Simulation summary

Within r²SCAN+U, cubic Y3Al3Cr2O12 [Ia-3d, No. 230] is found to have an opposite-spin valence band edge below the VBM of 1.39 eV and a conduction band edge splitting ΔEc between spin channels of 0.40 eV.
Within r²SCAN+U, orthorhombic Sr5MnFe4O10 [Fmmm, No. 69] is found to have an opposite-spin valence band edge below the VBM of 0.07 eV and a conduction band edge splitting ΔEc between spin channels of 0.04 eV.
monoclinic Ba2TiVS6 [C2/m, No. 12] was studied in r2SCAN, where its opposite-spin valence band edge below the VBM equals 0.16 eV and its conduction band edge splitting ΔEc between spin channels equals 0.13 eV.
K2LiPuCl6 [P21/c] was studied in r²SCAN+U, where its opposite-spin valence band edge below the VBM equals 1.89 eV and its conduction band edge splitting ΔEc between spin channels equals 1.68 eV.